Calculated properties

Compound & Symmetry & System & Method & Remark & Result \\
\hline
wurtzite Al0.75Sc0.25N with zirconium substituted on 12.5% of cation sites and a compensating cation-vacancy concentration of 4.17% of cation sites & - & stress-free, one quasi-random Al28Sc12Zr6N48 cell, single domain & DFT-PBEsol & the same calculation in r2SCAN+rVV10 missed its lab check & piezoelectric constant d33 36.6 pm/V; piezoelectric constant d31 -12.3 pm/V; piezoelectric constant d15 -1.7 pm/V; piezoelectric constant d33,f of a clamped film (along c) 18.88 pm/V \\
Ga(OH)2(H2O)-PH2 + Cl2 reaction in water (Ga–P bond oxidation, cluster model of GaP) & - & 3 further explicit waters, etchant at 1 mol/L, multistep oxidation & ωB97M-V/C-PCM//B3LYP-D4 & this method missed its lab check; the change with temperature is unreliable; rough, as its top isn't a saddle; the metal has fewer neighbors than in many solids, so may react far more easily than its film; the metal may hold too few waters; ωB97M-V's barriers on metals are below measured ones & log10 of the Eyring rate per bond in s⁻¹ (80 °C, 1 mol/L of etchant) 11.1 \\
In-Ga-Zn oxide (amorphous, 5:1:3 metal atomic ratio) & - & O atom (bonded to 2 In and 1 Zn; 3.17 Å from the defect) at interstitial H (charge -1; as a hydroxyl; nearest metals Zn at 2.7 Å, In at 2.8 Å, In at 2.8 Å, In at 2.8 Å and Zn at 2.9 Å) & DFT (r2SCAN) & not checked against measurements; a learned potential made the glass; it may ionize in a larger cell; metals trap two of the electrons, and in HSE06 such forms are almost never as stable as charge +1; includes a lasting rearrangement of the glass; without the cell's charged background, about 0.2 eV higher per unit of positive charge; with the core hole its sign may differ & initial-state O 1s binding-energy shift (relative to its element's mean in the defect-free film) -0.37 eV; initial-state O 1s binding-energy shift (relative to the same atom without the defect) 0.01 eV \\
clean Si(001)-(2×1) surface with rebonded SB step edges & - & reaction Si3H8(g) → SiH(SiH3)2* + H* (dissociative adsorption) at two neighbouring rebonded atoms at a step's foot (bare Si and bare Si), 4.73 nm² cell & r2SCAN+rVV10 & this method missed its lab check on barriers; other bonds change too; the steps were kept buckled, though a level form with spins is lower in some methods & activation barrier (from the adsorbed state) 0.15 eV; transition-state energy (relative to the separated reactants) -0.71 eV; overall barrier (largest rise from any state to a later one) 0.15 eV \\
polar orthorhombic hafnium oxide & No. 29 & oxygen vacancy, on the O site with 4 Hf neighbours at a mean 2.18 Å, net spin 1 μB at charge +1 and 0 μB at charge 0, in a metastable form at charge +1 & DD-r2SCAN & - & mass-weighted displacement ΔQ between the charge states (+1/0) 3.18 amu^½ Å; largest displacement of an atom between the charge states (+1/0) 0.11 Å \\
gas-phase DEA reaction IrClBr + e⁻ → IrBr + Cl⁻ & - & - & B2GP-PLYP-D3(BJ)//ωB97X-D3(BJ) & not checked against measurements & thermochemical threshold energy at 0 K 0.35 eV \\
one iodine atom incorporated on the silicon sublattice of NiSi at 0.3 Å below the Ni/Si-terminated (111) face & - & axes b < a < c, I relaxes off the site & r2SCAN+rVV10 on rescaled rev-vdW-DF2 geometries & the same calculation in rev-vdW-DF2 missed its lab check on pure metals & substitution energy (I taken from gaseous HI minus ½ H2, Si returned to solid Si) -0.61 eV; segregation energy (from the like site 4.9 Å deep, negative if this site is favored) -4.38 eV \\
TiTaN2 & I41/amd & Ru migration by the interstitial mechanism, an ordered alloy & HSE06 on r2SCAN geometries & not checked against measurements; a hybrid on so coarse a k-mesh is unreliable in a metal & migration barrier (along [010]) 1.10 eV \\
N on O's site in amorphous In-Ga-Zn oxide (In:Ga:Zn = 1:1:4) & - & at an O site originally bonded to Zn at 1.87 Å, Zn at 1.92 Å, Zn at 1.93 Å, In at 2.24 Å & HSE06 (relaxed in HSE06) & a learned potential made the glass; not checked against measurements, and a related check on crystals missed; one site in one model & transition level below conduction band (+1/0) 0.60 eV; transition level below conduction band (0/-1) 0.69 eV; transition level above valence band (+1/-1) 1.72 eV; transition level above valence band (+1/0) 1.76 eV; transition level above valence band (0/-1) 1.67 eV \\
hydroxylated m-ZrO2(-111) surface (4.5 bridging OH/nm²) & - & reaction HfCl4 → HfCl3* + Cl*, 1.33 nm² cell, gas at 10 Pa & transition-state theory on HSE06-D3(BJ)//r2SCAN+rVV10 & r2SCAN+rVV10 missed its lab check on sticking probabilities; an unconfirmed saddle; includes a rearrangement of the surface; the product can fall back, so it assumes a further step that takes 1 s; the product is barely a minimum; the saddle may be that of another motion; with estimated vibrations & log10 of the net rate per site in s⁻¹, ignoring competing reactions (150 °C) -16.1; log10 of the net rate per site in s⁻¹, ignoring competing reactions (250 °C) -13.0; log10 of the net rate per site in s⁻¹, ignoring competing reactions (350 °C) -10.9; log10 of the net rate per site in s⁻¹, ignoring competing reactions (450 °C) -9.4 \\
polar orthorhombic (Pca21) ZrO2 with Ta on 12.5% of the cation sites and compensating vacancies on 3.12% of the cation sites & - & stress-free, one quasi-random Zr27Ta4O64 cell, uniform polarization reversal with the polar and spacer layers swapping roles & DFT (LDA) & not checked against measurements & switching barrier 39.7 meV per formula unit; energy of the reversed state relative to the start, with the dopants left in place 4.9 meV per formula unit; spontaneous polarization (half the charge switched along c) 56.6 μC/cm² \\
bare amorphous InGaZnO4 & - & N atom (bonded to 2 C and Zr, and to Zn of the surface) of intact adsorbed Zr(NMe2)4, coverage 0.86 per nm² & r2SCAN ΔSCF on r2SCAN+rVV10 geometries & its lab check passed, but had no case like this; one small patch, and a learned potential made the glass; partly dissociated, with a bond stretched by over 18% & core-level N 1s binding energy (from the vacuum level of the adsorbate-free surface, calibrated to one measured line) 404.35 eV \\
tetragonal strontium titanate & No. 140 & oxygen–titanium divacancy, charge -1, spin 1/2, on the O site with 4 Sr and 2 Ti at a mean 2.49 Å, about C1 symmetry, nucleus: O with 2 Ti at 1.88 to 2.08 Å and 2 Sr at 2.74 to 2.75 Å, 2.32 Å from the atom with the most spin & PBEsol on HSE06 geometries & this charge is never the stable one; some of the distortion may be the host's own & isotropic ¹⁷O hyperfine coupling a -31.2 MHz; axial ¹⁷O hyperfine coupling b (A∥ = a + 2b) -45.0 MHz; quadrupole coupling eQVzz/h of ¹⁷O -3.93 MHz; net spin on the atom (in its Voronoi cell) 0.291 electrons \\
MoI2(a) + H(a) → MoI(a) + HI(a) step on a β-Mo2N(001) slab with both Mo and N in the terminating layer & - & - & harmonic transition-state theory on RPBE//rev-vdW-DF2 & the program warned about an electronic state; probably too high; only an estimate, as no saddle converged & log10 of the forward rate constant in s⁻¹ (200 °C, per site at unit coverages) -10.2; log10 of the forward rate constant in s⁻¹ (300 °C, per site at unit coverages) -5.9; log10 of the forward rate constant in s⁻¹ (400 °C, per site at unit coverages) -2.9 \\
NbP (niobium phosphide) & No. 109 & unsupported (100) film with a thickness of 0.5 nm, made, 3 atomic layers & RPBE on rescaled r2SCAN geometries & this method missed its lab check on elements' work functions & work function 4.42 eV \\
gaseous MoI3 & - & name: molybdenum triiodide & CCSD(T)//ωB97X-D3(BJ) & not checked against measurements; probably a little low, as the bonds to iodine come out too short & vertical electron affinity 2.39 eV; anion vertical detachment energy 3.20 eV \\
pristine RuAl (110) facet & - & surface Ru atom (bonded to 6 Al and 4 Ru, and to F of the adsorbate; level with the adsorbate-free surface's top heavy atom; one of 4 alike) beside reacted NF3 (split into N (on Al and Ru) and 3 × F (on Al and Ru)), coverage 1.00 per nm² & r2SCAN on r2SCAN+rVV10 geometries & other products may be lower & Bader charge of Ru (ground state) -1.57 e; Bader charge of Ru (with the core hole, counting its charge) -1.43 e; range of the initial-state Ru 3d5/2 shifts over the like atoms (highest less lowest) 0.07 eV \\
polar orthorhombic (Pca21) Hf0.5Zr0.5O2 with Ti on 12.5% of the cation sites & - & (001) film at 0% biaxial strain, one quasi-random Hf14Zr14Ti4O64 cell, single domain, axis 1 the long one and 3 along the polarization as counted from fluorite & DFT (LDA) & not checked against measurements & piezoelectric constant d33,f of a clamped film (along its normal) -5.03 pm/V \\
α-quartz SiO2(10-10) with 7.6 vicinal silanols per nm² & - & surface Si atom (bonded to 4 O; 1.3 Å below the surface's top heavy atom; one of 10 alike) & r2SCAN+rVV10 & - & shortest bond length Si-O 1.61 Å; longest bond length Si-O 1.62 Å \\
the reaction Ru(cymene)(chd)* → Ru(cyclo[C(CH(CH3)2)CHCHC(CH2)CHCH])(chd)* + H* on Ru(0001) precovered with 10.1 H per nm² & - & 1.59 nm² cell, chd: 1,3-cyclohexadiene, cymene: p-cymene & harmonic transition-state theory on r2SCAN+rVV10//rev-vdW-DF2 & the same calculation in rev-vdW-DF2 missed its lab check on clean surfaces' barriers; the search may have missed a lower arrangement of the layer; any barrier to entering the layer is left out; may be too fast, as any rise to the separated fragments isn't counted & log10 of the reaction probability per collision from the gas (300 °C, if the layer doesn't block it) 0.0 \\
In-Ga-Zn oxide (amorphous, 4:2:3 metal atomic ratio) & - & O atom (bonded to 2 In, 1 Ga and 1 Zn; 2.78 Å from the defect) at interstitial H (charge +1; as a hydroxyl; nearest metals Zn at 2.3 Å, In at 2.4 Å, Ga at 2.5 Å, Zn at 2.7 Å and In at 3.0 Å) & HSE06 on r2SCAN geometries & such values missed their lab check; a learned potential made the glass; includes a lasting rearrangement of the glass & quadrupole coupling C_Q of ¹⁷O -2.55 MHz \\
gaseous Nb(NMe2) & - & name: (dimethylamido)niobium & ωB97X-D3(BJ) & - & Nb-N distance 1.951 Å \\
insertion reaction SiCl(CH3)3 + SiH2 → CH3SiH2SiCl(CH3)CH3 in the gas phase & - & - & ωB97X-D3(BJ) & - & Si-C distance (reacting bond in the first reactant) 1.86 Å; Si-C Mayer bond order (reacting bond in the first reactant) 1.15; Hirshfeld charge on the Si in the first reactant 0.39 e \\
zinc-blende AlAs & F-43m & C on Al's site & DD-RSH-CAM & this method missed its lab check & highest stable charge 1 e; lowest stable charge -1 e \\
gas-phase dissociation AlCl2(OEt)⁻ → AlCl2⁻ + OEt & - & - & ωB97M-V//ωB97X-D3(BJ) & not checked against measurements; a structure keeps a stray imaginary mode & dissociation energy at 0 K 3.21 eV \\
elementary step Ti(NH)F* → TiNF* + H* at the N/Ti-terminated (100) surface of TiN & - & - & RPBE//rev-vdW-DF2 & this method puts whole depositions too far uphill & reaction energy (each species adsorbed separately) 0.98 eV \\
reaction TaCp(CO)4(g) + Si2Cl6(g) + 11/2 H2(g) → TaSi2(s) + 5/2 C2H4(g) + 4 CO(g) + 6 HCl(g) & - & - & ωB97M(2) with measured sublimation enthalpies and rev-vdW-DF2's formation energy of the solid & the same calculation in ωB97M-V missed its lab check & reaction enthalpy at 298 K 5.75 eV \\
amorphous ternary oxide containing indium and zinc in a mole ratio of 1 to 2 & - & O atom (bonded to 3 In; to 3 In and 1 Zn without the defect; 2.07 Å from the defect) at an O vacancy (charge +2; the missing O was bonded to 4 In; nearest metals In at 2.4 Å, In at 2.4 Å, In at 2.5 Å, In at 2.7 Å and Zn at 3.0 Å) & DFT (r2SCAN) & not checked against measurements; a learned potential made the glass; the structure isn't a minimum in HSE06; without the cell's charged background, about 0.2 eV higher per unit of positive charge; with the core hole its sign may differ & initial-state O 1s binding-energy shift (relative to its element's mean in the defect-free film) -0.02 eV; initial-state O 1s binding-energy shift (relative to the same atom without the defect) 0.18 eV \\
gaseous CF2I2 & - & name: difluorodiiodomethane & ωB97M-V//ωB97X-D3(BJ) & - & I 5p share of the orbital emptied by vertical ionization 100 %; root-mean-square radius of the orbital emptied by vertical ionization 2.3 Å \\
free-standing wurtzite (P6_3mc) AlN(11-20) slab with 10 cation layers & - & with 3 HF taken up on each face per 27 Å² cell & one-shot HSE06 on r2SCAN+rVV10 orbitals and geometries & not checked against measurements & surface energy (mean of both faces, relative to the crystal and free HF at 0 K) -1.64 J/m²; energy relative to the bulk wurtzite (P63mc) phase and free HF at 0 K -273.3 meV per cation; energy change from the bare film (per HF taken up, negative if favorable) -2.273 eV \\
gaseous InMe(vinyl)⁺ & - & singlet, cation of: methyl(vinyl)indium & ωB97X-D3(BJ) & - & Hirshfeld charge on the In atom 0.95 e; Hirshfeld charge on the methyl ligand 0.02 e; Hirshfeld charge on the vinyl ligand 0.03 e \\
monoclinic (P21/c) Hf0.5Zr0.5O2 with Gd on 12.5% of the cation sites and compensating vacancies on 3.12% of the O sites & - & clamped to the polar phase's (111) plane at +2% biaxial strain, in its own lowest orientation, one quasi-random Hf14Zr14Gd4O62 cell & r2SCAN+rVV10 & - & density 8.109 g/cm³; effective polar phonon frequency 328 cm-1 \\